Computed values

Formula, System, Theory, Remark, Imaginary frequency (rest of the glass fixed) [1/cm], Internuclear distance r between the attacked sodium and the leaving oxygen [Å], "Na(attacked)–H(attacking, from the molecule) distance [Å]", Interatomic distance between the reacting molecule's attacking H and the migrating H [Å], O(leaving)–H(transferred) distance [Å]
amorphous Na2Si2O5, "reaction Na-O + H2 → Na-H + H-O of one molecule with one Na-O bond, at one 2.34 Å bond picked for a low transition state and for a low product, with the attacked Na bonded to 4 O, and the leaving O to 1 Si and 3 Na at angles of 101°, 104° and 135° to the bond, at the transition state", r²SCAN+rVV10, a learned potential made the glass; other bonds change too; the attacked bond doesn't fully break, 316, 3.44, 2.21, 2.91, 0.96